| Formula | Case | Theory | Remark | Mixing energy relative to isostructural Mo2S3Te and Mo2Se3Te sheets [meV per atom] |
|---|---|---|---|---|
| Mo4SeS5Te2 | 2D slab | DFT-HSE06 | doubtful: it includes the strain energy of another functional's geometry | 2.869 |